Computed values

vdW-DF3-opt2 run on Rh2Pt5 [#12], (001)-oriented surface, 12.2 Å thin film finished: DOS within ~0.2 eV of E_F = 1.876 states/eV per atom
BEEF-vdW run on AuCu3Al2 [#141], (001)-oriented surface, 17.2 Å thin film finished: DOS within ~0.2 eV of E_F = 0.291 states/eV per atom
PBEsol run on Mn2Fe5Co [#187], (11-20)-oriented surface, 4.9 Å thin film (remark: doubtful: the cells may differ in a second way, such as a distortion that only some of them made, so their differences needn't come from the stated change) finished: DOS within ~0.2 eV of E_F = 1.276 states/eV per atom, spin polarisation in the vicinity of the Fermi level = -20.23 %, highest spin moment of any atom = 3.770 μ_B
HLE17 run on ZrPd2Cu [#59], (001)-oriented surface, 9.7 Å thin film finished: DOS within ~0.2 eV of E_F = 0.688 states/eV per atom
r²SCAN+SOC run on Pd6AuIn8 [R-3], (0001) surface, 11.0 Å film (remark: doubtful) finished: DOS within ~0.2 eV of E_F = 0.351 states/eV per atom
HSE06 run on CaMgGa2Al [#119] finished: DOS within ~0.2 eV of E_F = 0.195 states/eV per atom
HSE06 run on Cu7GaSi2 [#139] finished: DOS within ~0.2 eV of E_F = 0.227 states/eV per atom
HSE03 run on Hf2Pd2Au [#63] finished: DOS within ~0.2 eV of E_F = 0.445 states/eV per atom
v2-sregTM run on CrRh [#123] finished: DOS within ~0.2 eV of E_F = 0.858 states/eV per atom, mean magnitude of the group velocity on the Fermi surface = 4.364 10⁵ m/s
rVV10 run on AuSb2S2 [#11], nanosheet, 1L (remark: doubtful: the k-mesh, or the interpolation on it, may be too coarse) finished: DOS within ~0.2 eV of E_F = 0.251 states/eV per atom
HSE06 run on CaNiGe [#129], (100)-oriented surface, 6.2 Å thin film finished: DOS within ~0.2 eV of E_F = 0.377 states/eV per atom
r²SCAN run on TaNb6Mo2 [#12] finished: DOS within ~0.2 eV of E_F = 1.039 states/eV per atom
r²SCAN+SOC run on La2Cu2Ga [#71], (100)-oriented surface, 8.6 Å thin film finished: DOS within ~0.2 eV of E_F = 0.791 states/eV per atom
MVS run on NbSiC2 [#31], (100)-oriented surface, 4.8 Å thin film finished: DOS within ~0.2 eV of E_F = 0.197 states/eV per atom
r²SCAN run on TaWO4, (100) film, about 8 Å thick ({001} on the underlying tetragonal axes) finished: DOS within ~0.2 eV of E_F = 0.311 states/eV per atom
TASK run on Mg4ZrZn5 [#123], (110)-oriented surface, 9.1 Å thin film finished: DOS within ~0.2 eV of E_F = 0.391 states/eV per atom